Simulation summary

IrCo2Pt (R-3m), (11-20) slab, d_slab = 6.6 Å by HSE06 (remark: doubtful: it includes the strain energy of another functional's geometry) → surface energy γ 2.07 J m⁻²
Ga8Al3 (C2/m), (100) slab, d_slab = 8.5 Å by PBEsol (remark: doubtful: the cells may differ in a second way, such as a distortion that only some of them made, so their differences needn't come from the stated change) → surface energy γ 0.71 J m⁻²
Ti4AuInC2 (P-6m2), (11-20) slab, d_slab = 7.7 Å by r²SCAN → surface energy γ 2.17 J m⁻²
FeIr5 (Cm), (010) slab, d_slab = 4.1 Å by r²SCAN → surface energy γ 2.89 J m⁻²
InAl3P2As2 (R3m), (11-20) slab, d_slab = 10.0 Å by r2SCAN+SOC (remark: doubtful: it includes the strain energy of another functional's geometry) → surface energy γ 0.83 J m⁻²
Ta2Fe3Co (P63/mmc), (10-10) surface, 4.1 Å film by EAM (force field) → surface energy γ 2.51 J m⁻²
AgCoF4 (Cmmm), (010) slab, d_slab = 7.2 Å by PBEsol+U (remark: not the ground state) → surface energy γ 0.25 J m⁻²
ScAu8Ga2 (P-1), (001) surface, 14.8 Å film by MACE-MPA-0 (machine-learned potential) → surface energy γ 0.58 J m⁻²
TaFeRhZn (F-43m), (110) slab, d_slab = 10.6 Å by r²SCAN → surface energy γ 2.19 J m⁻²
ZnO (Pbca), (010) surface, 9.6 Å film by HSEsol (remark: doubtful: it includes the strain energy of another functional's geometry) → surface energy γ 0.89 J m⁻²
Fe2CoGe (F-43m), (110) surface, 8.0 Å film by MACE-MPA-0 (machine-learned potential) → surface energy γ 1.79 J m⁻²
Ti5As2S (Pbam), (010) slab, d_slab = 15.1 Å by r²SCAN → surface energy γ 2.00 J m⁻²
KNaPdS2 (Cmc21), (010) slab, d_slab = 22.0 Å by HSE06 → surface energy γ 0.51 J m⁻²
FeCo6Ga3 (P21/m), (010) surface, 8.0 Å film by HSE06 (remark: doubtful: it includes the strain energy of another functional's geometry) → surface energy γ 1.42 J m⁻²
fergusonite terbium tantalate, (010) slab, d_slab = 10.9 Å by PBEsol → surface energy γ 1.40 J m⁻²
EuC2 (I4/mmm), (100) surface, 3.8 Å film by HSE06 (remark: doubtful: it includes the strain energy of another functional's geometry) → surface energy γ 0.69 J m⁻²
VW2GeSi5 (Fmm2), (010) surface, 20.4 Å film by r²SCAN → surface energy γ 2.47 J m⁻²
La3In2Ga (P-3m1), (10-10) slab, d_slab = 4.7 Å by PET-OMAD-S (machine-learned potential) → surface energy γ 0.77 J m⁻²
Au3Cu2 (I4/mmm), (110) slab, d_slab = 6.0 Å by MACE-MPA-0 (machine-learned potential) → surface energy γ 0.97 J m⁻²; vs expt.: Cu0.4Au0.6 (alloy): mean surface energy 0.91 J/m² (1123 K)
GaAlP2 (C2/m), (100) slab, d_slab = 19.3 Å by r²SCAN → surface energy γ 0.48 J m⁻²
TaNb2Ge2 (P4/mbm), (101) slab, d_slab = 9.4 Å by PBEsol → surface energy γ 2.32 J m⁻²
Sc3RhNi2 (P4/mmm), (110) slab, d_slab = 6.6 Å by PET-OMat-S (machine-learned potential) → surface energy γ 1.34 J m⁻²
Cu2SiS3 (Fdd2), (010) slab, d_slab = 11.0 Å by SevenNet-l3i5 (machine-learned potential) → surface energy γ 0.31 J m⁻²
MoPt5 (P-62m), (10-10) surface, 8.3 Å film by MEAM (force field) → surface energy γ 2.32 J m⁻²